DFT results

r²SCAN predicts that an In atom (bonded to 6 O; 2.68 Å from the defect) at an O vacancy holding one H (charge -1; as H on metal; the missing O was bonded to 4 In; nearest metals In at 2.0 Å, In at 2.2 Å, In at 2.3 Å, In at 2.4 Å and Zn at 3.3 Å) in amorphous In-Zn oxide (In:Zn = 5:1) (remark: such values missed their lab check, which had only other elements; a learned potential made the glass; it may ionize in a larger cell; metals trap two of the electrons, and in HSE06 such forms are almost never as stable as charge +1) has a ¹¹⁵In quadrupolar coupling constant C_Q of -67 MHz and an asymmetry η_Q of the quadrupole coupling tensor of 0.56.